Simulation summary

| Formula | Case | Method | Remark | Result |
|---|---|---|---|---|
| amorphous WO3 with 4.1 OH per nm² (a model of tungsten's native oxide) | reaction MoCl5 → MoCl4* + Cl* at a full inhibitor layer of acetic acid (bound by AcOH + OH* → C2H3O2* + H2O; 3.4 per nm²), less one molecule per cell,, 1.46 nm² cell | r2SCAN+rVV10 | an unconfirmed saddle; one patch of a glass that a learned potential made | reacting Mo-O distance at the transition state 2.07 Å; reacting Cl-W distance at the transition state 2.79 Å; reacting Mo-Cl distance at the transition state 2.45 Å; reacting O-W distance at the transition state 1.79 Å |
| a-Al2O3 with a surface OH coverage of 7.2 per nm² | reaction MoCl5 → MoCl4* + Cl* at a full inhibitor layer of phenylphosphonic acid (bound by PhPO3H2 + OH* → PC6H6O3* + H2O; 3.6 per nm²), less one molecule per cell,, slab cell with a surface area of 1.11 nm² | r2SCAN+rVV10 | an unconfirmed saddle; one patch of a glass that a learned potential made; the reference layer relaxed to a lower form; the slab has a lower form | reacting Mo-O distance at the transition state 2.07 Å; reacting Cl-Al distance at the transition state 2.61 Å; reacting Mo-Cl distance at the transition state 2.57 Å; reacting O-Al distance at the transition state 1.82 Å |
| clean NiSi(010) facet (space group No. 62 in the Pnma setting, shortest lattice vector b) | reaction MoO2Cl2 → MoOCl2* + O* at a full inhibitor layer of aniline (bound by aniline → C6H6N* + H*; 2.7 per nm²), slab cell with a surface area of 1.13 nm² | r2SCAN+rVV10 | the slab has a lower form | reacting Mo-O distance at the transition state 2.45 Å; reacting Mo-Si distance at the transition state 2.83 Å; reacting O-Si distance at the transition state 1.75 Å |